One He atom in SiOₓ glass (x = 1.5, simulated as Si<sub>44</sub>O<sub>66</sub>) (guest in the most stable position of one cell, its centre 3.01 Å from the nearest atom of the empty glass, nearest guest–host pair He–O at 3.02 Å) was studied in PBE0-D3(BJ) on r2SCAN+rVV10 geometries (remark: not checked against measurements; the glass is a bond-switching model), where its E(host + dissolved gas) − E(host) − E(free gas) equals -0.06 eV.
Within RPBE on r2SCAN geometries, a Ge-on-C substitution (GeC) in NbC (Fm-3m) (remark: not checked against measurements; the ideal crystal is unstable in this method) is found to have a solution energy of Ge relative to bulk Ge and diamond of 3.62 eV.
Within RPBE on r2SCAN geometries, a Re-on-Nb substitution (ReNb) in NbN (P-6m2) (Δμ<sub>i</sub> ≤ 0 and vacancy E<sub>f</sub> ≥ 0 as the only bounds on the rich limits, no limits from other compounds) (remark: not checked against measurements) is found to have a dissolution energy of Re from bulk Re (Nb-rich) of 2.69 eV and a dissolution energy of Re from bulk Re (N-rich) of 0.78 eV.
an Ge atom inserted into amorphous TiSi (largest interstitial voids as initial sites, relaxed, arithmetic mean over sites) was studied in DFT-r2SCAN (remark: not checked against measurements; a learned potential made the glass), where its E<sub>sol</sub> (ref. bulk Ge) equals 0.51 eV.
Within PBEsol on r2SCAN geometries, a Sb-on-O substitution (SbO) in IrO<sub>2</sub> (P4<sub>2</sub>/mnm) (remark: not checked against measurements) is found to have a solution energy of Sb relative to bulk Sb and O<sub>2</sub> of 7.40 eV.
A Mg interstitial (Mg<sub>i</sub>) in WN (Pm-3m) was studied in optB86b-vdW on r2SCAN geometries (remark: not checked against measurements), where its dissolution energy of Mg, referenced to bulk Mg equals -1.23 eV.
One HCl molecule in GeS<sub>2</sub> glass (guest in the most stable position of one cell, its centre 2.92 Å from the nearest atom of the empty glass, nearest guest–host pair H–S at 2.12 Å) was studied in PBE0-D3(BJ) on r2SCAN+rVV10 geometries (remark: not checked against measurements; a learned potential made the glass; for the intact gas, which may also react with the glass), where its E(host + dissolved gas) − E(host) − E(free gas) equals -0.39 eV.
Within RPBE on rescaled r2SCAN geometries, an I interstitial (I<sub>i</sub>) in IrAl (Pm-3m) (lowest-energy configuration, first shell of I: 2 Al + 4 Ir, host Al no longer on lattice sites, I chemical potential from I2 gas) (remark: not checked against measurements; the real crystal is probably full of vacancies, unlike this ideal one; the small cell strains the interstitial, raising its energy) is found to have an E<sub>sol</sub> (no ZPE) of 12.97 eV and a solution energy with zero-point vibrational energy (ZPVE) evaluated at the r2SCAN level of 13.01 eV.
A Mo-on-Pd substitution (MoPd) in Pd<sub>2</sub>Si (P-62m) (lowest-energy inequivalent site, rich limits bounded by the elemental phases or spontaneous vacancy formation, competing compounds not considered) was studied in RPBE on r2SCAN geometries (remark: not checked against measurements), where its dissolution energy of Mo from bulk Mo (Pd-rich) equals 1.67 eV and its dissolution energy of Mo from bulk Mo (Si-rich) equals 0.68 eV.
Ca on Mo's site in MoSi2 (I4/mmm) was studied in optB86b-vdW on r2SCAN geometries (remark: not checked against measurements; may not be converged with the cell's size), where its Ca impurity formation energy, referenced to bulk Ca and bulk Mo equals 4.04 eV.
Mn incorporated on the C sublattice in Mo2C (Pbcn) (chemical-potential range limited by precipitation of the pure elements or by vacancies forming spontaneously, without other compounds as competing phases) was studied in PBEsol on r2SCAN geometries (remark: not checked against measurements), where its dissolution energy of Mn from bulk Mn (Mo-rich) equals 3.84 eV and its dissolution energy of Mn from bulk Mn (C-rich) equals 4.45 eV.
Pd on Os's site in OsAl (Pm-3m) was studied in PBEsol on r2SCAN geometries (remark: not checked against measurements), where its Pd impurity formation energy, referenced to bulk Pd and bulk Os equals -1.26 eV.
A Bi-on-Ru substitution (BiRu) in Ru<sub>2</sub>Al<sub>3</sub> (I4/mmm) (Δμ<sub>i</sub> ≤ 0 and vacancy E<sub>f</sub> ≥ 0 as the only bounds on the rich limits, no limits from other compounds) was studied in DFT-r2SCAN (remark: not checked against measurements), where its dissolution energy of Bi from bulk Bi (Ru-rich) equals 4.53 eV and its dissolution energy of Bi from bulk Bi (Al-rich) equals 2.61 eV.
K on W's site in W2C (P-31m) was studied in PBEsol on r2SCAN geometries (remark: not checked against measurements), where its K impurity formation energy, referenced to bulk K and bulk W equals 5.44 eV.
an Sn atom inserted into amorphous Ta<sub>3</sub>N<sub>5</sub> (charge state +2, E<sub>F</sub> at midgap, averaged over the lowest-energy site of each cell) was studied in DD-PBE0 on r2SCAN geometries (remark: not checked against measurements; a learned potential made the glass), where its E<sub>sol</sub> (ref. free Sn atom) equals -3.81 eV.
A Sb-on-Si substitution (SbSi) in IrSi (Pnma) (Δμ<sub>i</sub> ≤ 0 and vacancy E<sub>f</sub> ≥ 0 as the only bounds on the rich limits, no limits from other compounds) was studied in DFT-r2SCAN (remark: not checked against measurements), where its dissolution energy of Sb from bulk Sb (Ir-rich) equals -0.03 eV and its dissolution energy of Sb from bulk Sb (Si-rich) equals 1.43 eV.
Ca on Si's site in TiSi2 (Cmcm) (the lowest of the inequivalent sites) was studied in DFT-r2SCAN (remark: not checked against measurements), where its Ca impurity formation energy, referenced to bulk Ca and bulk Si equals 2.68 eV.
A Pd-on-Si substitution (PdSi) in RuSi (Pm-3m) (Δμ<sub>i</sub> ≤ 0 and vacancy E<sub>f</sub> ≥ 0 as the only bounds on the rich limits, no limits from other compounds) was studied in RPBE on r2SCAN geometries (remark: not checked against measurements; may not be converged with the cell's size), where its dissolution energy of Pd from bulk Pd (Ru-rich) equals 1.22 eV and its dissolution energy of Pd from bulk Pd (Si-rich) equals 1.69 eV.
A Ge-on-Hf substitution (GeHf) in HfN (Fm-3m) (Δμ<sub>i</sub> ≤ 0 and vacancy E<sub>f</sub> ≥ 0 as the only bounds on the rich limits, no limits from other compounds) was studied in RPBE on r2SCAN geometries (remark: not checked against measurements), where its dissolution energy of Ge from bulk Ge (Hf-rich) equals 4.39 eV and its dissolution energy of Ge from bulk Ge (N-rich) equals 3.62 eV.
Within RPBE on r2SCAN geometries, an extra B atom in amorphous Ta4N (relaxed from the largest voids, mean over sites) (remark: not checked against measurements; a learned potential made the glass) is found to have an E<sub>sol</sub> (ref. bulk B) of -1.18 eV.
an extra Rh atom in borosilicate glass with four B to 15 Si (charge state +2, E<sub>F</sub> at midgap, averaged over the lowest-energy site of each cell) was studied in DD-PBE0 on r2SCAN geometries (remark: not checked against measurements; the glass is a bond-switching model), where its E<sub>sol</sub> (ref. free Rh atom) equals 0.37 eV.
Within r2SCAN+rVV10, one He atom in GeO<sub>2</sub> glass (guest in the most stable position of one cell, its centre 3.26 Å from the nearest atom of the empty glass, nearest guest–host pair He–O at 3.26 Å) (remark: not checked against measurements; a learned potential made the glass) is found to have an E(host + dissolved gas) − E(host) − E(free gas) of -0.05 eV and a ZPE term in the dissolution energy of 0.01 eV.
A Mo-on-Pt substitution (MoPt) in PtAl<sub>2</sub> (Fm-3m) (Δμ<sub>i</sub> ≤ 0 and vacancy E<sub>f</sub> ≥ 0 as the only bounds on the rich limits, no limits from other compounds) was studied in DFT-r2SCAN (remark: not checked against measurements), where its dissolution energy of Mo from bulk Mo (Pt-rich) equals 4.73 eV and its dissolution energy of Mo from bulk Mo (Al-rich) equals 1.83 eV.
One N2 molecule in TiO<sub>2</sub> glass (guest in the most stable position of one cell, its centre 2.24 Å from the nearest atom of the empty glass, nearest guest–host pair N–Ti at 2.36 Å) was studied in r2SCAN+rVV10 (remark: not checked against measurements; a learned potential made the glass; bonds of the glass change), where its E(host + dissolved gas) − E(host) − E(free gas) equals 1.22 eV and its ZPE term in the dissolution energy equals 0.08 eV.